{"compound": "IrCo2Ni intermetallic", "system": "(11-20)-oriented film, roughly 8 Å in thickness, outermost Co sites occupied by Pt", "method": "HSE06", "remark": "doubtful: the cells may differ in a second way, such as a distortion that only some of them made, so their differences needn't come from the stated change", "work function φ [eV]": 4.4}
{"compound": "tetragonal tantalum niobium arsenide TaNb2As", "space_group": "No. 82", "system": "(1 0 0) slab, 10.3 Å slab", "method": "PBEsol", "work function φ [eV]": 3.9}
{"compound": "tetragonal CoPd4Al5 intermetallic", "space_group": "No. 123", "system": "(1 0 1) slab, 8.7 Å slab", "method": "HSE12s", "remark": "doubtful", "work function φ [eV]": 4.2}
{"compound": "tetragonal La2AsSe", "space_group": "No. 123", "system": "(1 1 0) slab, 9.1 Å slab", "method": "optB88-vdW", "remark": "doubtful", "work function φ [eV]": 3.0}
{"compound": "tetragonal TaCu2Al intermetallic", "space_group": "No. 123", "system": "(1 1 0) slab, 4.0 Å slab", "method": "r2SCAN", "work function φ [eV]": 4.3}
{"compound": "MgHfBi", "space_group": "P4/nmm", "system": "(100) surface, 8.7 Å film", "method": "HISS+SOC", "work function φ [eV]": 3.9}
{"compound": "TiTaMo2", "space_group": "P4mm", "system": "(110) surface, 4.4 Å film", "method": "r2SCAN", "work function φ [eV]": 4.5}
{"compound": "tetragonal uranium nickel phosphide UNi2P2", "space_group": "No. 139", "system": "(1 0 0) slab, 5.6 Å slab", "method": "PBEsol", "remark": "doubtful", "work function φ [eV]": 4.0}
{"compound": "tetragonal Zr5MoRh4 intermetallic", "space_group": "No. 123", "system": "(1 1 0) slab, 9.3 Å slab", "method": "r2SCAN", "work function φ [eV]": 3.9}
{"compound": "cubic lead telluride PbTe2", "space_group": "No. 205", "system": "(0 0 1) slab, 3.8 Å slab", "method": "HSEsol", "remark": "doubtful", "work function φ [eV]": 4.2}
{"compound": "tetragonal tantalum ruthenium silicide TaRu5Si4", "space_group": "No. 123", "system": "(1 1 0) slab, 6.2 Å slab", "method": "HISS", "work function φ [eV]": 4.9}
{"compound": "tetragonal hafnium iron nickel silicide HfFeNiSi2", "space_group": "No. 119", "system": "(1 0 0) slab, 3.7 Å slab", "method": "r2SCAN", "work function φ [eV]": 4.3}
{"compound": "CoAu2Zn5", "space_group": "I4/mmm", "system": "(100) surface, 7.9 Å film", "method": "HSE06", "remark": "doubtful", "work function φ [eV]": 4.2}
{"compound": "PdYBC", "system": "(100)-oriented film, ca. 9 Å thick, in the ordered crystal's own setting, outermost Pd sites occupied by Rh", "method": "AM05", "work function φ [eV]": 3.5}
{"compound": "TiNi6Ge6", "space_group": "P6/mmm", "system": "(10-11) surface, 7.5 Å film", "method": "r2SCAN", "work function φ [eV]": 4.8}
{"compound": "rhombohedral palladium sulfide Pd3S2", "space_group": "No. 155", "system": "(0001) slab, 10.3 Å slab", "method": "optB88-vdW", "work function φ [eV]": 5.5}